[BEEF-vdW against the same structure relaxed again] ZrNbC2 (P63/mmc), compare: structure: BEEF-vdW energy relative to the lower-energy structure reported in its trial = 58 meV atom⁻¹